Simulation summary

- WNb3C4 (space group P-6m2): BEEF-vdW average volume per atom 11 Å³/atom
- Zn$_2$HfO$_4$ (space group Pbam): GGA-PBEsol heat of formation -2.3 eV per atom
- IrRhZnAl (space group F$\bar{4}$3m), -2.4% biaxial strain in the (110) plane: HSE D(E) averaged from about 0.2 eV below to about 0.2 eV above E$_F$ 0.184 states/eV per atom, mean carrier speed at the Fermi energy 12.16 10⁵ m/s, ΔE vs. the undeformed cell 22.78 meV atom⁻¹, average of the two in-plane principal stresses (tension taken as positive) -12.10 GPa
- K$_2$TlTaSe$_4$ (space group I$\bar{4}$2m): r2SCAN+D3(BJ)-ATM (remark: without LO-TO splitting) top zone-centre optical mode 273 cm⁻¹
- TiCo$_3$Zn$_2$ (space group P4/mmm): PET-OMat-S (machine-learned potential) average volume per atom 12 Å³/atom
- YZr$_3$ (space group P4/mmm): r2SCAN-L (remark: doubtful: it includes the strain energy of another functional's geometry) heat of formation 0.1 eV per atom
- NaGaSbH (space group P3m1): GGA-PBEsol electron band mass 0.22 m0
- NiPtAg$_2$O$_4$ (space group P2/m), -1.5% uniaxial strain along [010]: HSE (remark: without LO-TO splitting) top zone-centre optical mode 731 cm⁻¹